Computed values

r2SCAN gives Rb3Y2InO6 in C2/m an In 5p orbital occupancy per atom of 0.8, a barycentre of the filled part of the In 5p band referenced to the valence band edge E_v of -2.18 eV, an O 2p orbital occupancy per atom of 5.1 and a barycentre of the filled part of the O 2p band referenced to the valence band edge E_v of -1.04 eV.
r2SCAN+rVV10 gives CsKTe5 in Cm, monoclinic an electron effective mass of 0.24 m_e.
r2SCAN predicts that ZrO2 in Pnma, orthorhombic has an electron effective mass of 1.20 m_e.
r2SCAN gives HfNbNiSi2 in C2/m, monoclinic a shear modulus of elasticity of 108 GPa, a Young's modulus of 273 GPa, a Poisson's ratio σ of 0.26, a mass density of 8.67 g/cm^3, a bulk modulus of elasticity of 193 GPa and a universal elastic anisotropy index of 0.19.
HSE06 predicts that alpha-Ca(BH4)2 in Fddd, orthorhombic has a computed E_g^dir of 6.29 eV and a computed SOC-corrected band gap of 6.29 eV.
r2SCAN gives ZrIr3Si2 in C2/m, monoclinic a Zr 4d orbital occupancy per atom of 2.9, a centre of gravity of the occupied Zr 4d states with respect to the Fermi energy of -2.74 eV, an Ir 5d orbital occupancy per atom of 8.1, a centre of gravity of the occupied Ir 5d states with respect to the Fermi energy of -3.49 eV, a Si 3p orbital occupancy per atom of 2.8 and a centre of gravity of the occupied Si 3p states with respect to the Fermi energy of -4.71 eV.
r2SCAN+rVV10 predicts that KTl2RuCl6 in Pmmn, orthorhombic has an average Bader charge of K of 0.87 e, an average Bader charge of Tl of 0.76 e, an average Bader charge of Ru of 1.23 e and an average Bader charge of Cl of -0.60 e.
r2SCAN+rVV10 gives PbZnInCl5 in C2/c, monoclinic a barycentre of the filled part of the In 5s band referenced to the valence band edge E_v of -1.61 eV, an In 5p orbital occupancy per atom of 0.7, a Cl 3p orbital occupancy per atom of 5.5 and a barycentre of the filled part of the Cl 3p band referenced to the valence band edge E_v of -2.40 eV.
r2SCAN predicts that Zn4Ga2Al in R-3m, rhombohedral has a Zn 3d orbital occupancy per atom of 10, a centre of gravity of the occupied Zn 3d states with respect to the Fermi energy of -7.85 eV, a Ga 4s orbital occupancy per atom of 1.3, a centre of gravity of the occupied Ga 4s states with respect to the Fermi energy of -5.86 eV, a Ga 4p orbital occupancy per atom of 2.4 and a centre of gravity of the occupied Ga 4p states with respect to the Fermi energy of -4.40 eV.
r2SCAN+rVV10 predicts that CsBiSe2 in R-3m, rhombohedral has an average volume of cesium atoms by Bader partitioning of 37.6 Å^3, an average volume of bismuth atoms by Bader partitioning of 24.3 Å^3 and an average volume of selenium atoms by Bader partitioning of 36.1 Å^3.
HSE06 predicts that monoclinic KYbW2O8 has a computed electronic band gap of 4.72 eV.
r2SCAN gives CaNiZn in C2/m, monoclinic an average Bader charge of Ca of 1.33 e, an average Bader charge of Ni of -0.81 e and an average Bader charge of Zn of -0.52 e.
r2SCAN+rVV10 predicts that NdSmGeI2 in P3m1, trigonal has a splitting of the top two valence bands of 0.00 eV.
r2SCAN predicts that VCrZn4 in F-43m, cubic has a saturation magnetization of 0.11 T and a degree of spin polarisation at the Fermi energy of -73 %.
r2SCAN predicts that Hg3TeO6 in Ia-3, cubic has an electron effective mass of 0.65 m_e.
r2SCAN+rVV10 predicts that Rb3AuO in P63/mmc has a closest Rb–O contact distance of 2.65 Å and a closest Rb–Au contact distance of 3.66 Å.
r2SCAN predicts that double perovskite Ca2ScSbO6 has an incompressibility of 163 GPa.
r2SCAN+rVV10 predicts that Ruddlesden–Popper Cs3Pb2Br7 has an electron effective mass of 0.32 m_e.
r2SCAN+rVV10 gives PbS in P63/m, hexagonal a formation energy from the elements of -0.54 eV atom⁻¹. Experiment gives PbS (Fm-3m) a formation enthalpy of -100.4 kJ/mol (298 K).
r2SCAN gives Hf3ZrPt2 in P4mm a ρλ along the worst axis of 15.9 ×10⁻¹⁶ Ω m².
r2SCAN+rVV10 gives KCaScCl6 in P-31c an electron DOS mass m_de of 31 m_e, an effective density of states in the conduction band at room temperature of 4.4e+21 cm^-3, an energy separation to the next conduction band of 0.00 eV, a hole eff. mass of 7.2 m_e, a valence band DOS mass of 14 m_e and an effective valence band density of states (300 K) of 1.3e+21 cm^-3.
r2SCAN gives CaP2O6 in C2/c an electron DOS mass m_de of 0.53 m_e, an effective density of states in the conduction band at room temperature of 9.7e+18 cm^-3, an energy separation to the next conduction band of 1.43 eV, a hole eff. mass of 3.2 m_e, a valence band DOS mass of 5.5 m_e and an effective valence band density of states (300 K) of 3.2e+20 cm^-3.
r2SCAN with spin–orbit coupling predicts that C12H15NO5 in P21 has a valence-band spin splitting of 0.00 meV and a SOC-induced conduction-band spin splitting of 0.00 meV.
r2SCAN predicts that CaMgAu in I4/mmm, tetragonal has an imaginary part of the dielectric constant due to interband transitions at 3 eV of 4.1 and an imaginary part of the dielectric constant due to interband transitions at 5 eV of 3.8.
r2SCAN predicts that Sc2HfZr2 in Cmcm, orthorhombic has a formation energy from the elements of 0.07 eV atom⁻¹.
r2SCAN predicts that Ti5Fe4Co in P4/mmm, tetragonal has a magnetic moment at the Co site of 1.33 μ_B.
r2SCAN predicts that ScMgZr2C in P4/mmm, tetragonal (remark: metallic, and in good metals electrons carry most of the heat) has a κ_e (Wiedemann–Franz, 300 K) of 19 W/(m K), a B/G ratio of 1.30, a speed of sound (longitudinal) of 7.08 km s⁻¹, a transverse acoustic velocity of 4.36 km s⁻¹, a mean acoustic wave velocity of 4.81 km s⁻¹, a Debye characteristic temperature of 533 K and a κ_min of 1.2 W/(m K).
r2SCAN+rVV10 gives Ba3La3MgSe8 in R-3m, rhombohedral an average Bader charge of Ba of 1.39 e, an average Bader charge of La of 1.80 e, an average Bader charge of Mg of 1.69 e and an average Bader charge of Se of -1.41 e.
r2SCAN+rVV10 shifted to the HSE06 gap predicts that Au2Cl3 in Fdd2, orthorhombic has a computed optical absorption onset relative to E_g of 0.10 eV, a direct absorption edge (α = 10 μm⁻¹) of 1.22 eV and a η_max of an ideal 0.5 μm thick solar cell (direct transitions only) of 23.7 %.
r2SCAN predicts that Ti8FeNi3 in P4/mmm, tetragonal has a volume-specific absorption cross-section σ_abs/V of a small sphere in H₂O (400–700 nm) of 13 μm²/μm³ and a volume-specific absorption cross-section σ_abs/V of a small sphere in H₂O (700–1350 nm) of 4.3 μm²/μm³.
r2SCAN gives Pr2Zn5Pb in Cmcm, orthorhombic a DOS at E_F with SOC of 0.42 per eV per atom.
r2SCAN+rVV10 predicts that Ir(SH)Se in P3m1, trigonal has a volume per atom of 16.4 A^3/atom.